Calculated properties

formula	case	theory	remark	Eb/n relative to isolated gas-phase atoms (positive = bound) [eV]
a 4-atom Pd cluster on α-cristobalite SiO2(101) with 2.4 OSiMe3 and 2.4 OH per nm²	lowest form found, unreacted with the surface	HSE06+D3(BJ)//r2SCAN+rVV10	the same calculation in r2SCAN+rVV10 missed its lab check; may include a change of the surface itself; an atom lies within the surface	1.89
Pt_6 cluster on the clean RuO2(110) surface	lowest-energy isomer identified, without surface reaction	GGA-PBEsol	the same calculation in r2SCAN+rVV10 missed its lab check; the program warned about an electronic state; the slab's magnetism may be an artefact	5.17
3-atom Nb cluster on bare distorted cubic TaN(100)	lowest-energy isomer identified, without surface reaction	GGA-PBEsol	the same calculation in r2SCAN+rVV10 missed its lab check; rests on an intact structure that is metastable against reacting with the surface; the program warned about an electronic state; a soft, vacancy-free slab, unlike the real crystal	6.20
Ni_5/ZnO(10-10) (wurtzite, bare surface)	lowest-energy isomer identified, without surface reaction	rev-vdW-DF2	the same calculation in r2SCAN+rVV10 missed its lab check; the program warned about an electronic state	3.46